Simulation summary

crystal, space group, method, result
BiPt8Ca3, R3m, r2SCAN meta-GGA, mean Bader basin volume V_Bader of Ca 12.6 Å³; mean Bader basin volume V_Bader of Pt 20.7 Å³; mean Bader basin volume V_Bader of Bi 22.4 Å³
AuHg2KBr8, P-1, r2SCAN+rVV10, mean Bader basin volume V_Bader of K 22.7 Å³; mean Bader basin volume V_Bader of Hg 26.4 Å³; mean Bader basin volume V_Bader of Au 21.1 Å³; mean Bader basin volume V_Bader of Br 36.8 Å³
ZnNb2Hf2, I4/mmm, r2SCAN meta-GGA, mean Bader basin volume V_Bader of Hf 17.3 Å³; mean Bader basin volume V_Bader of Nb 19.6 Å³; mean Bader basin volume V_Bader of Zn 19.9 Å³
GaRuV2, Immm, r2SCAN meta-GGA, mean Bader basin volume V_Bader of V 11.1 Å³; mean Bader basin volume V_Bader of Ru 18.1 Å³; mean Bader basin volume V_Bader of Ga 13.5 Å³
NbPd6Bi, P4/mmm, r2SCAN meta-GGA, mean Bader basin volume V_Bader of Nb 12.7 Å³; mean Bader basin volume V_Bader of Pd 16.4 Å³; mean Bader basin volume V_Bader of Bi 19.8 Å³
Rh3Mg2Sb2, R3m, r2SCAN meta-GGA, mean Bader basin volume V_Bader of Mg 5.6 Å³; mean Bader basin volume V_Bader of Rh 21.1 Å³; mean Bader basin volume V_Bader of Sb 23.4 Å³
In5Pd3Mg2, Cmc2_1, r2SCAN meta-GGA, mean Bader basin volume V_Bader of Mg 6.9 Å³; mean Bader basin volume V_Bader of Pd 25.0 Å³; mean Bader basin volume V_Bader of In 22.8 Å³
Pt2NiF11, Ibam, r2SCAN+U+rVV10, mean Bader basin volume V_Bader of Ni 9.6 Å³; mean Bader basin volume V_Bader of Pt 11.7 Å³; mean Bader basin volume V_Bader of F 13.0 Å³
PtCo3Fe, P2_1/m, r2SCAN meta-GGA, mean Bader basin volume V_Bader of Fe 10.4 Å³; mean Bader basin volume V_Bader of Co 10.9 Å³; mean Bader basin volume V_Bader of Pt 17.4 Å³
La2Au3Ga4Sn, P-4m2, r2SCAN meta-GGA, mean Bader basin volume V_Bader of La 22.9 Å³; mean Bader basin volume V_Bader of Au 26.0 Å³; mean Bader basin volume V_Bader of Ga 16.6 Å³; mean Bader basin volume V_Bader of Sn 24.0 Å³
La3YCu2O8, P4mm, r2SCAN+U, mean Bader basin volume V_Bader of La 17.7 Å³; mean Bader basin volume V_Bader of Y 12.5 Å³; mean Bader basin volume V_Bader of Cu 12.1 Å³; mean Bader basin volume V_Bader of O 13.0 Å³
Fe2SrO4, P2_1/c, r2SCAN+U, mean Bader basin volume V_Bader of Sr 17.6 Å³; mean Bader basin volume V_Bader of Fe 9.6 Å³; mean Bader basin volume V_Bader of O 16.0 Å³
NbTe4Br, C2/c, r2SCAN+rVV10, mean Bader basin volume V_Bader of Nb 14.5 Å³; mean Bader basin volume V_Bader of Te 34.0 Å³; mean Bader basin volume V_Bader of Br 33.4 Å³
TiIrAl, P63/mmc, r2SCAN meta-GGA, mean Bader basin volume V_Bader of Ti 10.0 Å³; mean Bader basin volume V_Bader of Ir 28.2 Å³; mean Bader basin volume V_Bader of Al 6.3 Å³
SnGaPd4Mn2, R-3m, r2SCAN meta-GGA, mean Bader basin volume V_Bader of Mn 11.2 Å³; mean Bader basin volume V_Bader of Pd 17.9 Å³; mean Bader basin volume V_Bader of Ga 12.8 Å³; mean Bader basin volume V_Bader of Sn 17.2 Å³
Ru6SiP3, P2_1/m, r2SCAN meta-GGA, mean Bader basin volume V_Bader of Ru 15.0 Å³; mean Bader basin volume V_Bader of Si 10.8 Å³; mean Bader basin volume V_Bader of P 12.2 Å³
C20H22CuN4O8, P-1, r2SCAN+rVV10, mean Bader basin volume V_Bader of N 13.0 Å³; mean Bader basin volume V_Bader of H 4.2 Å³; mean Bader basin volume V_Bader of Cu 9.8 Å³; mean Bader basin volume V_Bader of C 9.2 Å³; mean Bader basin volume V_Bader of O 16.7 Å³
Li2ThTe3, C2/m, r2SCAN+rVV10, mean Bader basin volume V_Bader of Li 4.4 Å³; mean Bader basin volume V_Bader of Th 23.5 Å³; mean Bader basin volume V_Bader of Te 47.8 Å³
ZnAuCaBa, Amm2, r2SCAN meta-GGA, mean Bader basin volume V_Bader of Ba 31.9 Å³; mean Bader basin volume V_Bader of Ca 18.3 Å³; mean Bader basin volume V_Bader of Au 41.0 Å³; mean Bader basin volume V_Bader of Zn 31.1 Å³
Hf3Rh2Si3, Cmcm, r2SCAN meta-GGA, mean Bader basin volume V_Bader of Hf 14.3 Å³; mean Bader basin volume V_Bader of Rh 18.9 Å³; mean Bader basin volume V_Bader of Si 16.1 Å³
Pt2NiMg8, C2/m, r2SCAN meta-GGA, mean Bader basin volume V_Bader of Mg 7.2 Å³; mean Bader basin volume V_Bader of Ni 46.4 Å³; mean Bader basin volume V_Bader of Pt 47.7 Å³
CdKCs3Cl6, R-3c, r2SCAN+rVV10, mean Bader basin volume V_Bader of Cs 37.4 Å³; mean Bader basin volume V_Bader of K 20.8 Å³; mean Bader basin volume V_Bader of Cd 15.9 Å³; mean Bader basin volume V_Bader of Cl 33.9 Å³
Ag12Sb4S13, I-43m, r2SCAN meta-GGA, mean Bader basin volume V_Bader of Ag 22.0 Å³; mean Bader basin volume V_Bader of Sb 26.6 Å³; mean Bader basin volume V_Bader of S 25.1 Å³
La3RuZn, P-1, r2SCAN meta-GGA, mean Bader basin volume V_Bader of La 27.5 Å³; mean Bader basin volume V_Bader of Ru 27.4 Å³; mean Bader basin volume V_Bader of Zn 31.7 Å³
C16H16N4O4, P-1, r2SCAN+rVV10, mean Bader basin volume V_Bader of C 9.1 Å³; mean Bader basin volume V_Bader of H 4.0 Å³; mean Bader basin volume V_Bader of O 16.2 Å³; mean Bader basin volume V_Bader of N 15.4 Å³
Ti2Mn6Ca7SrO23, P1, r2SCAN+U, mean Bader basin volume V_Bader of Sr 15.4 Å³; mean Bader basin volume V_Bader of Ca 11.3 Å³; mean Bader basin volume V_Bader of Mn 7.2 Å³; mean Bader basin volume V_Bader of Ti 7.2 Å³; mean Bader basin volume V_Bader of O 12.2 Å³
SnAl4Ru5, P4/mmm, r2SCAN meta-GGA, mean Bader basin volume V_Bader of Ru 20.8 Å³; mean Bader basin volume V_Bader of Al 5.2 Å³; mean Bader basin volume V_Bader of Sn 14.1 Å³
Sn4Co2Sc3, C2/m, r2SCAN meta-GGA, mean Bader basin volume V_Bader of Sc 12.6 Å³; mean Bader basin volume V_Bader of Co 16.1 Å³; mean Bader basin volume V_Bader of Sn 28.5 Å³
CaCdSi2O6, P-1, r2SCAN meta-GGA, mean Bader basin volume V_Bader of Ca 12.0 Å³; mean Bader basin volume V_Bader of Cd 15.0 Å³; mean Bader basin volume V_Bader of Si 2.8 Å³; mean Bader basin volume V_Bader of O 16.2 Å³
Ir3Mg, Imm2, r2SCAN meta-GGA, mean Bader basin volume V_Bader of Mg 4.8 Å³; mean Bader basin volume V_Bader of Ir 17.6 Å³
RuCrTaTi, P4mm, r2SCAN meta-GGA, mean Bader basin volume V_Bader of Ti 10.0 Å³; mean Bader basin volume V_Bader of Ta 14.9 Å³; mean Bader basin volume V_Bader of Cr 14.7 Å³; mean Bader basin volume V_Bader of Ru 19.4 Å³
ScYO3, Ibca, r2SCAN meta-GGA, mean Bader basin volume V_Bader of Y 12.6 Å³; mean Bader basin volume V_Bader of Sc 8.9 Å³; mean Bader basin volume V_Bader of O 15.2 Å³